Calculated properties

* MgZnO2(Pmc21):Al_Zn 12.5%, 2.6×10²¹ cm⁻³, ordered alloy supercell, periodic charge-neutral doping, pristine r2SCAN lattice constants, SOC not included: TASK on r2SCAN geometries (remark: the same calculation in HSE06 missed its lab check) Drude optical mass parallel to a for the undoped host bands rigidly filled with the same number of conduction electrons 0.585 m₀, electron optical effective mass along b from the rigid bands of the pristine host at equal carrier density 0.621 m₀, c-axis electron conductivity mass of the pristine host under equivalent rigid-band n-type doping 0.593 m₀
* substitutionally Nb-doped MgZnO2 (Pmc21), Nb_Zn on 3.12% of the Zn sites, 6.6×10²⁰ cm⁻³, ordered alloy supercell, periodic charge-neutral doping, pristine r2SCAN lattice constants, SOC not included: TASK on r2SCAN geometries (remark: the same calculation in HSE06 missed its lab check) Drude optical mass parallel to a for the undoped host bands rigidly filled with the same number of conduction electrons 0.446 m₀, electron optical effective mass along b from the rigid bands of the pristine host at equal carrier density 0.473 m₀, c-axis electron conductivity mass of the pristine host under equivalent rigid-band n-type doping 0.458 m₀